Simulation summary

* Cu3Ca2Ba2O8 in I4/mmm, no. 139: DFT-r2SCAN net magnetic moment μ 0.00 μ_B/atom
* AgY2LiTe4 in P3m1, no. 156: r2SCAN+rVV10 net magnetic moment μ 0.00 μ_B/atom
* Ti2Nb2S5 in P63/mmc: r2SCAN+rVV10 net magnetic moment μ 0.00 μ_B/atom
* MoRuBi4 in P21212: r2SCAN+rVV10 net magnetic moment μ 0.00 μ_B/atom
* GaCoTh in P4/nmm, no. 129: DFT-r2SCAN net magnetic moment μ 0.00 μ_B/atom
* Ti2O3 in C2/c: r2SCAN+U (remark: the magnetic order is undecided) net magnetic moment μ 0.00 μ_B/atom
* Cu2SiTe3 in Cmc21, no. 36: DFT-HSE06 net magnetic moment μ 0.00 μ_B/atom
* Ba2Si2Te in I-42d, no. 122: r2SCAN+rVV10 net magnetic moment μ 0.00 μ_B/atom